Simulation summary

r2SCAN+U predicts that Li3MoO4 in Pmmn has a mean Bader charge on lithium atoms of 0.90 e, a mean Bader charge on molybdenum atoms of 2.55 e and a mean Bader charge on oxygen atoms of -1.31 e.
r2SCAN gives Mg3Ag4In2Ga2 in P-3m1 a mean Bader charge on magnesium atoms of 1.56 e, a mean Bader charge on silver atoms of -1.00 e, a mean Bader charge on indium atoms of 0.17 e and a mean Bader charge on gallium atoms of -0.52 e.
r2SCAN gives Y2Rh12As7 in P-3 a mean Bader charge on yttrium atoms of 1.81 e, a mean Bader charge on rhodium atoms of -0.27 e and a mean Bader charge on arsenic atoms of -0.06 e.
r2SCAN predicts that La2Au4GeSi3 in P-4m2 has a mean Bader charge on lanthanum atoms of 1.64 e, a mean Bader charge on gold atoms of -1.10 e, a mean Bader charge on germanium atoms of 0.14 e and a mean Bader charge on silicon atoms of 0.33 e.
r2SCAN+rVV10 predicts that RhZrTe2 in P21/c has a mean Bader charge on rhodium atoms of -0.71 e, a mean Bader charge on zirconium atoms of 1.64 e and a mean Bader charge on tellurium atoms of -0.47 e.
r2SCAN+U predicts that K2VO(P2O7) in P4bm has a mean Bader charge on potassium atoms of 0.89 e, a mean Bader charge on vanadium atoms of 2.16 e, a mean Bader charge on phosphorus atoms of 3.87 e and a mean Bader charge on oxygen atoms of -1.46 e.
r2SCAN predicts that Zr2TiRh2In3 in Amm2 has a mean Bader charge on zirconium atoms of 1.50 e, a mean Bader charge on titanium atoms of 1.38 e, a mean Bader charge on rhodium atoms of -1.60 e and a mean Bader charge on indium atoms of -0.40 e.
r2SCAN+rVV10 predicts that Hf(SO4)2·4H2O in Fddd has a mean Bader charge on hafnium atoms of 2.90 e, a mean Bader charge on hydrogen atoms of 0.66 e, a mean Bader charge on sulfur atoms of 4.12 e and a mean Bader charge on oxygen atoms of -1.37 e.
r2SCAN gives V4CH3 in R-3m a mean Bader charge on vanadium atoms of 0.97 e, a mean Bader charge on carbon atoms of -1.77 e and a mean Bader charge on hydrogen atoms of -0.70 e.
r2SCAN predicts that Na2AcIrO6 in P21/c has a mean Bader charge on sodium atoms of 0.88 e, a mean Bader charge on actinium atoms of 2.31 e, a mean Bader charge on iridium atoms of 2.47 e and a mean Bader charge on oxygen atoms of -1.09 e.
r2SCAN predicts that Ba3Ga2Sn4 in C2/m has a mean Bader charge on barium atoms of 1.22 e, a mean Bader charge on gallium atoms of -0.47 e and a mean Bader charge on tin atoms of -0.68 e.
r2SCAN gives WPd6Al in P4/mmm a mean Bader charge on tungsten atoms of 1.12 e, a mean Bader charge on palladium atoms of -0.45 e and a mean Bader charge on aluminum atoms of 1.60 e.
r2SCAN predicts that ThTc2 in P63/mmc has a mean Bader charge on thorium atoms of 1.31 e and a mean Bader charge on technetium atoms of -0.66 e.
r2SCAN predicts that β-LiUO2(AsO4) has a mean Bader charge on lithium atoms of 0.92 e, a mean Bader charge on uranium atoms of 3.09 e, a mean Bader charge on arsenic atoms of 2.86 e and a mean Bader charge on oxygen atoms of -1.15 e.
r2SCAN gives Sc3ZnO in Cmcm a mean Bader charge on scandium atoms of 1.25 e, a mean Bader charge on zinc atoms of -2.17 e and a mean Bader charge on oxygen atoms of -1.57 e.
r2SCAN predicts that Li3SrCuN2 in I41md has a mean Bader charge on lithium atoms of 0.85 e, a mean Bader charge on strontium atoms of 1.39 e, a mean Bader charge on copper atoms of 0.13 e and a mean Bader charge on nitrogen atoms of -2.03 e.